Calculated properties

Q: What does r²SCAN give for La2Sn3 [P-1] (remark: another defect is cheaper)?
A: The lowest E_f (antisite pair) is 2.24 eV.

Task: estimate the r²SCAN result for La2Ni9Sb [Cmmm].
Answer: lowest E_f (antisite pair) 0.12 eV